Calculated properties

tetragonal Ir5 Sn7 [No. 107], -1.5% (001) biaxial strain | GGA-PBE | strain energy per atom: 7.911 meV atom⁻¹ | average in-plane normal stress (+ tensile, − compressive): -4.377 GPa